First-principles data

clean, distorted cubic TaN(100) surface, N atom (bonded to 2 C and Sn, and to Ta of the surface; one of 2 alike) of intact adsorbed Sn(NMe2)4, coverage 0.65 per nm²; r2SCAN on r2SCAN+rVV10 geometries (remark: the thin slab distorts; the surface is metastable, as it has a lower form; at best metastable, as a reacted form is lower); Bader charge on N in the ground state: -1.23 e; final-state Bader charge of N, including the core-hole charge: -1.19 e; ΔN_Bader of the adsorbate (core-hole state minus ground state, overestimates charge transfer): 0.66; initial-state ΔBE(N 1s) range across like atoms (max − min): 0.05 eV
θ-Al2O3, Hf-for-Al substitution neighboring a Ga-for-Al substitution, charge 0, spin 1/2, on the Al site with 4 O at a mean 1.77 Å and the Al site with 6 O at a mean 1.93 Å, about C1 symmetry, nucleus: O with 2 Al at 1.77 to 1.83 Å and 1 Hf at 2.03 Å, 2.03 Å from the atom with the most spin; r2SCAN on HSE06 geometries (remark: this charge is never the stable one); e²qQ/h for ¹⁷O: -1.40 MHz; net spin within the atom's Voronoi cell: 0.068 electrons
N on O's site near the interface of amorphous Al2O3 on amorphous InGaZn4O7, 2.3 Å into the amorphous Al2O3 from interface 1, at a site bonded to 4 Al; r²SCAN (remark: one site in one model; a metastable level in HSE06; the glass itself may hold the carrier; the same calculation in HSE06 missed its lab check); defect level (+1/0) above EV of a-InGaZn4O7: 0.69 eV
rutile SnO2, Ni-for-Sn substitution, charge -2, spin 1, about D2h symmetry, nucleus: Ni with 6 O at 2.08 to 2.09 Å, part of the defect and with the most spin; HSE06 (remark: transition-metal guests' couplings missed their lab check; much of the isotropic part may be the PAW potential's error; the orbital term is left out, and may be large); isotropic ⁶¹Ni hyperfine interaction: 73.3 MHz
Ti2N (titanium nitride) [P4_2/mnm], Cr in an interstitial position; optB86b-vdW on r2SCAN geometries (remark: not checked against measurements); solution energy of Cr relative to bulk Cr: 4.28 eV
amorphous SiO2 with 4.1 OH per nm², band of the bend of OH bonded to Si (mixed with the motion of the slab's own bonds; the 2nd highest in wavenumber of 3 such; one mode per cell) at the reacting site after the step O-H* + O-MoCl4* → (O)2MoCl3* + HCl (earlier: MoCl5 binds at O-H and loses Cl as HCl), 1.5 nm² cell; rev-vdW-DF2 (remark: such values missed their lab check in r2SCAN+rVV10; one small patch, and a learned potential made the glass; another conformer than in r2SCAN+rVV10; the product may have lower forms); harmonic frequency: 834 cm⁻¹
the reaction IrCl(CO)3* → Ir(CO)3* + Cl* on Si-terminated IrSi(011) (axes b < a < c) precovered with 7.6 CH3 per nm², 1.57 nm² cell; r2SCAN+rVV10//rev-vdW-DF2 (remark: the same calculation in rev-vdW-DF2 missed its lab check on clean surfaces' barriers; an adsorbed state may be short-lived; the saddle has no imaginary mode on a rigid slab; the surface itself rearranges; the layer rearranges into a higher form than its reference, and a lower one may exist); activation energy from the adsorbed reactant: 0.66 eV
TaP (tantalum phosphide) [I4_1md], free-standing (001) nanofilm (thickness 1.14 nm), 8 atomic layers, unlike faces with the top one Ta-terminated, with 9 F atoms/nm² adsorbed in an ordered layer on the top face, 300 K, current along the more conductive in-plane <100> axis; r²SCAN (remark: not checked against measurements); ballistic Landauer conductance per width: 6.96 G₀/nm; conductance per unit cross-section in the ballistic limit: 0.473 ×10¹⁵ S/m²; per-area ballistic conductance ratio (G/A)/(G/A)_bulk: 9.27; conductivity relative to bulk at the same constant relaxation time: 8.30